According to r2SCAN+D4, tetragonal V2OS2 (space group I4/mmm, tetragonal) has a shear modulus G of 40 GPa and an elastic modulus of 95 GPa. According to r2SCAN+U, a (100) slab of monoclinic iron(III) fluoride (FeF3) (space group P21/m, monoclinic) has an E_surf of 0.4 J/m². According to r2SCAN+U, tetragonal copper metaborate (CuB2O4) (space group P42/mnm, tetragonal) has a net spin moment of 0.0 μB/atom. According to r2SCAN+rVV10, rhombohedral In2SbTe2 (space group R-3m, rhombohedral) has an E_f of -0.3 eV atom⁻¹. At the r2SCAN+rVV10 level, trigonal Sn3Se7 (space group P-3m1, trigonal) shows a mass density of 5.67 g/cc, a formation energy with respect to competing phases of 125 meV per atom, a crystal binding energy relative to isolated atoms of 3.20 eV atom⁻¹ and a density of states at the Fermi level of 0.35 per eV per atom. According to DFT (r2SCAN), FeGa2Al (space group P42nm) has a net spin moment of 0.0 μB/atom. According to DFT (r2SCAN), orthorhombic TcTa2K3O8F (space group Cmmm, orthorhombic) has a shear modulus G of 105 GPa and an elastic modulus of 262 GPa. At the vdW-DF3-opt2 level, LaBiOS2 (space group P4/nmm) shows a V/N of 23 Å^3/atom. According to PBEsol+DMFT at 600 K with a fixed double counting, rhombohedral Ru2Co (space group R-3m, rhombohedral) (double counting: fixed, bands: pbesol, kelvin: 600) has a proportion of states on the magnetic ions at the poorer edge of the DMFT band gap, defined as 0 if the gap is absent or set by a broad band of 0.00 %. According to DFT (r2SCAN), triclinic IrBaO4 (space group P1, triclinic) has a K0 of 95 GPa. At the r2SCAN+rVV10 level, GaHfF7 (space group P21) shows a V/N of 12 Å^3/atom. According to r2SCAN+rVV10, hexagonal Sn2MgSb2 (space group P63/mmc, hexagonal) has a net spin moment of 0.0 μB/atom. According to DFT (r2SCAN), a (112) slab of tetragonal Rh3V5 (space group P-4m2, tetragonal) has an E_surf of 2.8 J/m². According to r2SCAN+rVV10, tetragonal CaBaCl4F16 (space group P422, tetragonal) has a net spin moment of 0.0 μB/atom. According to r2SCAN+rVV10, monoclinic Mg3SiPN5 (space group P21, monoclinic) has a V/N of 11 Å^3/atom. At the r2SCAN+rVV10 level, orthorhombic scandium(III) telluride (Sc2Te3) (space group Immm, orthorhombic) (spin polarisation off) shows a mass density of 5.24 g/cc and a crystal binding energy relative to isolated atoms of 4.59 eV atom⁻¹. As measured, Sc2Te3 (Sc2Te3 type, rhombohedral, R-3m) has a density of 5.26 g/cm³ (298 K). As measured, Sc2Te3 (phase not stated) has a cohesive energy of 4.38 eV per atom (heats of formation).